formula  system  functional  remark  contribution of initial-state effects to the silicon 2p XPS shift compared with the same atom without the defect [eV]  contribution of final-state screening to the silicon 2p XPS shift compared with the same atom without the defect [eV]
SiO<sub>2</sub>/4H-SiC stack with (0001) and (000-1) interfaces  Si atom (bonded to 3 O at 1.61 to 1.64 Å and 1 C at 1.90 Å; 2.4 Å from the defect's centre; 1.2 Å into the amorphous SiO2 from the interface at the C face (000-1) of 4H-SiC) at interstitial C (charge -1; spin moment 1 μB; 1.8 Å into the amorphous SiO2 from the interface at the C face (000-1) of 4H-SiC) in a stack  PBEsol ΔSCF on HSE06 geometries  atoms' shifts narrowly missed their lab check; one small model of the interface; the frozen core made Si's shifts 12% too large in test molecules  -0.97  -0.11
film of SiO<sub>2</sub> on (110) Si<sub>0.75</sub>Ge<sub>0.25</sub> fully strained to Si  Si atom (bonded to 3 Si at 2.34 to 2.38 Å; 2.3 Å from the defect's centre; 2.5 Å into the Si0.75Ge0.25 from the interface) at a Si vacancy (charge -1; spin moment 1 μB; 4.5 Å into the Si0.75Ge0.25 from the interface) in a stack  PBEsol ΔSCF on HSE06 geometries  atoms' shifts narrowly missed their lab check; one small model of the interface; the frozen core made Si's shifts 12% too large in test molecules  -0.96  -0.21